At the PET-OMat-S (machine-learned potential) level, FeCuAl [P4/nmm] shows a second-order elastic constant C44 of 105.4 GPa and a ν (Hill average) of 0.289. According to PET-OMat-S (machine-learned potential), YNi₆Ge₆ [P6/mmm] has a second-order elastic constant C44 of 43.28 GPa, a ν (Hill average) of 0.325, a v_L (polycrystal) of 4.999 km/s, a shear sound speed (polycrystalline) of 2.547 km/s and an elastic-constant Debye temperature T_D of 352.1 K. At the SevenNet-l3i5 (machine-learned potential) level, La₂RhPtP₂ [P6̄m2] shows a second-order elastic constant C44 of 31.54 GPa, a ν (Hill average) of 0.379, a v_L (polycrystal) of 4.277 km/s, a shear sound speed (polycrystalline) of 1.891 km/s and an elastic-constant Debye temperature T_D of 229.9 K. According to SevenNet-0 (machine-learned potential), MoPt3Cu2 [P4/mmm] has a second-order elastic constant C44 of 62.91 GPa, a ν (Hill average) of 0.387, a v_L (polycrystal) of 4.383 km/s, a shear sound speed (polycrystalline) of 1.882 km/s and an elastic-constant Debye temperature T_D of 260.1 K. At the MACE-MPA-0 (machine-learned potential) level, MgCd₄S₅ [R3m] shows a second-order elastic constant C44 of 12.82 GPa, a ν (Hill average) of 0.370, a v_L (polycrystal) of 4.184 km/s, a shear sound speed (polycrystalline) of 1.901 km/s and an elastic-constant Debye temperature T_D of 216.3 K. At the SevenNet-0+D3(BJ) (machine-learned potential) level, BaTaRhO₆ [P312] shows a second-order elastic constant C44 of 26.75 GPa and a ν (Hill average) of 0.363. According to EAM (force field), WMoPt₄ [P4/mmm] has a second-order elastic constant C44 of 62.19 GPa, a ν (Hill average) of 0.409, a v_L (polycrystal) of 3.634 km/s, a shear sound speed (polycrystalline) of 1.426 km/s and an elastic-constant Debye temperature T_D of 192.7 K. According to PET-OMat-S (machine-learned potential), Ir₂Rh₇ [P3̄1m] has a second-order elastic constant C44 of 140.1 GPa, a ν (Hill average) of 0.252, a v_L (polycrystal) of 5.726 km/s, a shear sound speed (polycrystalline) of 3.297 km/s and an elastic-constant Debye temperature T_D of 450.8 K. At the PET-OMat-S (machine-learned potential) level, Sc4BiTe2Se [I4/mmm] shows a second-order elastic constant C44 of 14.73 GPa, an ω_max(Γ) of the simulation cell of 218.1 cm⁻¹, an excess enthalpy over a mechanical mixture of I4/mmm Sc₄BiTe₃ and I4/mmm Sc₄BiSe₃ of 12.09 meV per atom, a ν (Hill average) of 0.304, a v_L (polycrystal) of 4.048 km/s and a shear sound speed (polycrystalline) of 2.148 km/s. According to MACE-MPA-0 (machine-learned potential), BaCoSi [P4/nmm] has a second-order elastic constant C44 of 9.68 GPa and a ν (Hill average) of 0.254. According to PET-MAD-S 1.6 (machine-learned potential), ZrIrAs [P6̄2m] has a second-order elastic constant C44 of 64.67 GPa, a ν (Hill average) of 0.338, a v_L (polycrystal) of 4.589 km/s, a shear sound speed (polycrystalline) of 2.272 km/s and an elastic-constant Debye temperature T_D of 297.6 K. According to MACE-MPA-0 (machine-learned potential), V₂Pt₃Zn [P4/mmm] has a second-order elastic constant C44 of 108.8 GPa, a ν (Hill average) of 0.300, a v_L (polycrystal) of 4.817 km/s, a shear sound speed (polycrystalline) of 2.575 km/s and an elastic-constant Debye temperature T_D of 352.6 K. According to MACE-MPA-0 (machine-learned potential), Hf3NbCN2 [I4mm] has a second-order elastic constant C44 of 120.6 GPa, a ν (Hill average) of 0.271, a v_L (polycrystal) of 5.814 km/s, a shear sound speed (polycrystalline) of 3.257 km/s and an elastic-constant Debye temperature T_D of 456.9 K. According to PET-OMat-S (machine-learned potential), Hf₄NbC₅ [I4/m] has a second-order elastic constant C44 of 160.1 GPa, a ν (Hill average) of 0.205, a v_L (polycrystal) of 6.394 km/s, a shear sound speed (polycrystalline) of 3.893 km/s and an elastic-constant Debye temperature T_D of 555.0 K. According to PET-OMat-S (machine-learned potential), HfAuAl [P6₃/mmc] has a second-order elastic constant C44 of 52.61 GPa, a ν (Hill average) of 0.311, a v_L (polycrystal) of 3.954 km/s, a shear sound speed (polycrystalline) of 2.071 km/s and an elastic-constant Debye temperature T_D of 262.8 K. According to SevenNet-l3i5 (machine-learned potential), AgCu₂Zn₃ [P4/mmm] (remark: doubtful: it relaxed to a cell whose proportions differ from the given one's by over 8%) has a second-order elastic constant C44 of 18.25 GPa, a ν (Hill average) of 0.422, a v_L (polycrystal) of 3.986 km/s, a shear sound speed (polycrystalline) of 1.466 km/s and an elastic-constant Debye temperature T_D of 204.9 K.